DFT results

We ran GGA-PBE on CdSiCS (P3m1) (-1.5% uniaxial strain along [0001]) and found that its hole mass (harmonic mean over directions) is 0.473 m_e, its energy relative to the unstrained cell is 3.201 meV/atom and its uniaxial stress, positive in tension is -4.306 GPa. When WTi3O8 (C2/m) (+2% (001) biaxial strain) is calculated with GGA-PBEsol (remark: doubtful), the energy relative to the unstrained cell is 7.422 meV/atom and the mean in-plane stress, positive in tension is 5.880 GPa. When Ag2PtNi (P3m1) is calculated with GGA-PBE, the density is 12.51 g/cm³, the mean distance to the nearest neighbour is 2.682 Å, the lattice constant a is 2.801 Å, the lattice constant c is 9.168 Å and the mean distance from the Ag site to its 12 nearest neighbours is 2.851 Å. We ran LAK on CuSn4P3 (P-6m2) (at 1 GPa) and found that its calculated band gap is 0.00 eV. We ran GFN1-xTB (tight binding) on WMoS3Se (P3m1) (-0.5% biaxial strain in the (0001) plane) (remark: doubtful: it relaxed to a cell whose proportions differ from the given one's by over 8%) and found that its volume is 17.6 Å³/atom. When Cd2SeTe (R3m) is calculated with B3LYP, the calculated band gap is 1.25 eV. We ran GGA-PBEsol on a 2D sheet of HfSnTe4 and found that its work function is 5.17 eV. When Ba2ZrPbO6 (Fm-3m) is calculated with GGA-PBEsol (remark: without LO-TO splitting), the top optical phonon is 748 cm-1. When a 2D sheet of W2Mo2S5Se3 (in-plane uniaxial ε = +2.4%, ⊥ shortest lattice translation) is calculated with optB88-vdW (remark: doubtful), the ionization energy is 5.32 eV. We ran PET-OMat-S (machine-learned potential) on LuOs2Si2 (I4/mmm) and found that its volume is 16.5 Å³/atom. When CoCu (C2/m) (+2.25% shear strain between [001] and [010]) is calculated with GGA-PBE, the calculated band gap is 0.00 eV. When a 2D sheet of CoBr2 (biaxially strained in plane by -1.5%) is calculated with GGA-PBE, the largest spin moment on one atom is 2.436 μB. When TiGeO4 (Cmmm) (-1% (100) biaxial strain) is calculated with GGA-PBE, the lowest optical phonon at the zone centre (negative if imaginary) is 62.82 cm⁻¹. When AlB2-type ThAl2 (+2.4% uniaxial strain parallel to [0001]) is calculated with r²SCAN, the lowest optical phonon at the zone centre (negative if imaginary) is 134.5 cm⁻¹. When PbFe2O4 (Cc) is calculated with LDA, the calculated band gap is 1.58 eV. We ran PBE+U on PbMnSiO4 (Pnma) and found that its net moment is 0.00 μB/atom. We ran HSE06@PBE on Tl2TeCl6 (Fm-3m) and found that its calculated smallest direct gap is 3.334 eV. When Zr3N4 (I-43d) is calculated with GGA-PBEsol (remark: without LO-TO splitting), the top optical phonon is 764 cm-1. We ran PBE+D3(BJ) on AgGaSn (I4mm) (+2% (001) biaxial strain) (remark: doubtful) and found that its mean Fermi velocity is 10.94 10⁵ m/s. When GaVC2 (P3m1) (+1.2% (0001) biaxial strain) is calculated with LDA, the density of states within about 0.2 eV of the Fermi level is 0.289 states/eV per atom. When Al2AsSb (R3m) (+2.4% (10-10) biaxial strain) is calculated with revPBE+D3(BJ), the energy relative to the unstrained cell is 11.57 meV/atom and the mean in-plane stress, positive in tension is 2.984 GPa. When HgZnSe2 (R3m) (+1% (0001) biaxial strain) is calculated with PET-OMat-S (machine-learned potential) (remark: without LO-TO splitting), the top optical phonon is 194 cm-1. When NbMo3S4Se4 (P3m1) (+3% (0001) biaxial strain) is calculated with GFN1-xTB (tight binding) (remark: doubtful: it relaxed to a cell whose proportions differ from the given one's by over 8%), the density of states within about 0.4 eV of the Fermi level is 0.307 states/eV per atom, the energy relative to the unstrained cell is 15.61 meV/atom and the mean in-plane stress, positive in tension is 4.246 GPa. When a 2D sheet of AlTaSe2Te2 (uniaxial Δa/a0 = -3%, with a the shortest lattice vector) is calculated with GGA-PBEsol, the lattice constant a is 3.294 Å, the lattice constant b is 6.797 Å, the mean distance to the nearest neighbour is 2.603 Å, the height between the outermost atoms is 3.449 Å, the shortest distance from Te to its first shell of neighbours is 2.807 Å and the longest distance from Te to its first shell of neighbours is 2.870 Å. We ran GGA-PBEsol on Eu2STe (P4/mmm) (+2% uniaxial deformation along [001], cell otherwise fixed) and found that its largest spin moment on one atom is 7.053 μB. When VSnS2Se2 (P3m1) is calculated with rev-vdW-DF2, the energy of formation is -0.55 eV/atom. When Sn3GeSi2N8 (Pm) (-0.75% uniaxial strain parallel to [010]) is calculated with GGA-PBE, the lattice constant a is 8.328 Å, the lattice constant b is 3.180 Å, the lattice constant c is 8.361 Å, the density is 5.146 g/cm³, the mean distance to the nearest neighbour is 1.853 Å and the shortest distance from N to its first shell of neighbours is 1.733 Å. We ran HSE06@PBE on InGaAl2O6 (R3) and found that its calculated band gap is 4.48 eV. When TiO2-II (Pbcn) (-3% biaxial strain in the (010) plane) is calculated with vdW-DF-cx (remark: doubtful), the mean electron mass is 1.57 m_e. Experimentally, unstrained TiO2 (anatase, I41/amd) has an electron mass of 1 m_e (approximate). We ran GGA-PBEsol on Si5GeN8 (Cc) (-2.4% uniaxial strain parallel to [100]) and found that its energy relative to the unstrained cell is 6.106 meV/atom and its uniaxial stress, positive in tension is -7.359 GPa. We ran GGA-PBEsol on Cd5Ga3 (Pmmm) and found that its volume is 20.1 Å³/atom. When GeSc2Se2Te2 (Imm2) is calculated with GGA-PBE, the density is 5.106 g/cm³, the mean distance to the nearest neighbour is 2.716 Å, the lattice constant a is 5.666 Å, the lattice constant b is 5.806 Å, the lattice constant c is 11.38 Å and the mean distance from the Sc site to its 6 nearest neighbours is 2.846 Å.